Calculated properties

The (001) surface of SrPo [Fm-3m] (16.9 Å film) was studied in DFT-r2SCAN, where its theoretical smallest direct gap equals 2.116 eV.

Within WC, Al4In2N5As [P1] (remark: doubtful: it includes the strain energy of another functional's geometry) is found to have an energy of formation of -0.9 eV per atom.

Within DFT-HSE06, Si substituting for P in GaB4P4Sb [No. 82] (1 in 16) (remark: doubtful: it includes the strain energy of another functional's geometry) is found to have a substitution energy of 2.0 eV.

Within DFT-r2SCAN, S substituting for O (3-fold site) in CaH12O6Cl2 [P321] (1 in 12) is found to have a theoretical widest gap near the Fermi level of 4.898 eV and a theoretical gap between filled and empty levels of 4.898 eV.

A neutral missing Pb atom (site 3 of 5) in Pb8Se3Te5 [No. 10] (32-atom cell, from the pure elements) was studied in r2SCAN+rVV10, where its defect formation energy equals 2.3 eV.

Within PBEsol+DMFT, Ta5Co [No. 10] is found to have a theoretical band gap of 0.0 eV.

Sr4Ag6AlGaSn8 [I-42m] was studied in DFT-PBEsol (remark: doubtful), where its density of states within about 0.4 eV of the Fermi level equals 0.271 states/eV per atom.

A sheet of CdHgTe2 [No. 14] (1 layer) was studied in HSE06+D3(BJ), where its theoretical smallest direct gap equals 2.155 eV and its hole mass (harmonic mean over directions) equals 0.640 m_e.

S substituting for Te (site 1 of 2) in Y8SbTe4Se3 [No. 166] (1 in 8) was studied in DFT-r2SCAN, where its density of states within about 0.4 eV of the Fermi level equals 0.439 states/eV per atom.

Within HSE06+D3, a sheet of Bi2SSeI2 [No. 6] (1 layer) is found to have a cleavage energy of 0.1 J/m².

Within DFT-r2SCAN, a MgZn2O3(110) slab [No. 20] (8.6 Å film) is found to have an ionization potential of 6.3 eV.

Within r2SCAN+SOC, KRh2As2 [No. 139] (remark: doubtful: it includes the strain energy of another functional's geometry) is found to have an energy of formation of -0.7 eV per atom.

Within DFT-r2SCAN, a neutral missing Mn atom (next to 3 Ge, 2 Mn and 3 Si) in Mn10Ge3Si3 [No. 189] (32-atom cell) is found to have a density of states within about 0.4 eV of the Fermi level of 0.438 states/eV per atom, a spin polarisation near the Fermi level of -24.66 %, a net spin moment of the cell of 56.17 μB and a largest spin moment on one atom of 3.445 μB.

Ca2Pd3Sb2 [No. 12] was studied in DFT-PBEsol, where its density of states within about 0.4 eV of the Fermi level equals 0.420 states/eV per atom.

MgHg2Se2S [No. 1] was studied in DFT (LDA) (remark: doubtful: the gap is so narrow that the bands may be inverted), where its mean electron mass equals 0.03 electron masses.

a ScRhCuAl(110) slab [No. 216] (8.7 Å film) was studied in DFT (LDA), where its theoretical band gap equals 0.0 eV.